DFT results

Bi3Te2S (space group P-3m1) by r2SCAN + SOC (remark: The undoped crystal's own electrons and holes change the coefficient by 10 μV/K or more up to 10¹⁹ per cm³ at 300 K, up to 10²⁰ at 600 K and up to 10²⁰ at 900 K, and the second set's often at heavier doping and lower temperature too. Those values hang on the gap, and on giving electrons and holes the same relaxation time. r2SCAN usually makes a gap too narrow. HSE06 gives these bands a gap of 0.04 eV) -> thermopower S (undoped, T = 900 K) 0 uV/K
Bi2Ge2Se5 (space group P-3m1) by r2SCAN + SOC (remark: The undoped crystal's own electrons and holes change the coefficient by 10 μV/K or more up to 10¹⁹ per cm³ at 600 K and up to 10²⁰ at 900 K, and the second set's often at heavier doping and lower temperature too. Those values hang on the gap, and on giving electrons and holes the same relaxation time. r2SCAN usually makes a gap too narrow. HSE06 gives these bands a gap of 0.39 eV) -> thermopower S (undoped, T = 300 K) 34 uV/K
Bi5Nb3O15 (space group Pnc2) by r2SCAN + SOC (remark: The holes are so heavy that they may hop rather than move in bands, which the calculation assumes) -> intrinsic a-axis thermopower at 900 K 1031 uV/K, S_c (undoped, 900 K) -895 uV/K
tetragonal LaBiOS2 by HSE06 + SOC -> intrinsic a-axis thermopower at 300 K -272 uV/K
ZrCuSiAs (space group P4/nmm) by r2SCAN + SOC (remark: The undoped crystal's own electrons and holes change the coefficient by 10 μV/K or more up to 10²¹ per cm³ at 300 K, up to 10²¹ at 600 K and up to 10²¹ at 900 K, and the second set's often at heavier doping and lower temperature too. Those values, of which some even have their sign reversed, hang on the overlap, and on giving electrons and holes the same relaxation time. r2SCAN can close a real gap. HSE06 gives these bands no gap) -> thermopower S (undoped, T = 300 K) -6 uV/K
LaInS3 (space group Pnma) by r2SCAN + SOC (remark: The undoped crystal's own electrons and holes change the coefficient by 10 μV/K or more up to 10¹⁸ per cm³ at 900 K, and the second set's often at heavier doping and lower temperature too. Those values hang on the gap, and on giving electrons and holes the same relaxation time. r2SCAN usually makes a gap too narrow. HSE06 gives these bands a gap of 1.79 eV) -> thermopower S (undoped, T = 600 K) -411 uV/K
CaAuP (space group P63/mmc) by HSE06 + SOC -> intrinsic a-axis thermopower at 300 K -94 uV/K, intrinsic a-axis thermopower at 600 K -68 uV/K, intrinsic a-axis thermopower at 900 K -22 uV/K, S_c (undoped, 300 K) 31 uV/K, S_c (undoped, 600 K) -170 uV/K, S_c (undoped, 900 K) -203 uV/K
3R-tantalum carbosulfide (space group R-3m) by r2SCAN + SOC (remark: The undoped crystal's own electrons and holes change the coefficient by 10 μV/K or more up to 10²¹ per cm³ at 300 K, up to 10²¹ at 600 K and up to 10²¹ at 900 K, and the second set's often at heavier doping and lower temperature too. Those values, of which some even have their sign reversed, hang on the overlap, and on giving electrons and holes the same relaxation time. r2SCAN can close a real gap) -> S_c (undoped, 300 K) 6 uV/K, S_c (undoped, 900 K) 15 uV/K
LaSe2 (lanthanum diselenide) (space group P4/nmm) by r2SCAN + SOC (remark: The undoped crystal's own electrons and holes change the coefficient by 10 μV/K or more up to 10²⁰ per cm³ at 300 K, up to 10²¹ at 600 K and up to 10²¹ at 900 K, and the second set's often at heavier doping and lower temperature too. Those values hang on the overlap, and on giving electrons and holes the same relaxation time. r2SCAN can close a real gap) -> thermopower S (undoped, T = 900 K) 2 uV/K
Hg2GeSiAs4 (space group I-4) by HSE06 + SOC -> intrinsic a-axis thermopower at 300 K -171 uV/K, intrinsic a-axis thermopower at 600 K -102 uV/K, intrinsic a-axis thermopower at 900 K -83 uV/K, S_c (undoped, 300 K) -122 uV/K, S_c (undoped, 600 K) -93 uV/K, S_c (undoped, 900 K) -78 uV/K
Nb4AlC3 MAX phase by HSE06 + SOC -> thermopower S (undoped, T = 300 K) -14 uV/K, thermopower S (undoped, T = 600 K) -27 uV/K, thermopower S (undoped, T = 900 K) -38 uV/K
molybdenite (moly disulfide) (space group P63/mmc) by r2SCAN + SOC (remark: The undoped crystal's own electrons and holes change the coefficient by 10 μV/K or more up to 10¹⁸ per cm³ at 900 K, and the second set's often at heavier doping and lower temperature too. Those values hang on the gap, and on giving electrons and holes the same relaxation time. r2SCAN usually makes a gap too narrow. HSE06 gives these bands a gap of 1.42 eV) -> thermopower S (undoped, T = 600 K) -67 uV/K, thermopower S (undoped, T = 900 K) -22 uV/K
BaLaAuSe2S (space group Cmcm) by r2SCAN + SOC -> Seebeck tensor component S_bb at 900 K without doping 19 uV/K
La3Si3Cl2 (space group C2/m) by r2SCAN + SOC (remark: The undoped crystal's own electrons and holes change the coefficient by 10 μV/K or more up to 10²¹ per cm³ at 300 K, up to 10²¹ at 600 K and up to 10²¹ at 900 K, and the second set's often at heavier doping and lower temperature too. Those values, of which some even have their sign reversed, hang on the overlap, and on giving electrons and holes the same relaxation time. r2SCAN can close a real gap. HSE06 gives these bands no gap) -> intrinsic Seebeck coefficient along the second most conductive axis at 600 K 19 uV/K, intrinsic Seebeck coefficient along the second most conductive axis at 900 K -8 uV/K
LaTeCl (space group P4/nmm) by HSE06 + SOC -> thermopower S (undoped, T = 600 K) -179 uV/K, thermopower S (undoped, T = 900 K) -150 uV/K
Sc4Te5S (space group C2/m) by r2SCAN + SOC (remark: The undoped crystal's own electrons and holes change the coefficient by 10 μV/K or more up to 10²¹ per cm³ at 300 K, up to 10²¹ at 600 K and up to 10²¹ at 900 K, and the second set's often at heavier doping and lower temperature too. Those values, of which some even have their sign reversed, hang on the overlap, and on giving electrons and holes the same relaxation time. r2SCAN can close a real gap) -> thermopower S (undoped, T = 300 K) 12 uV/K, thermopower S (undoped, T = 600 K) 4 uV/K, thermopower S (undoped, T = 900 K) -5 uV/K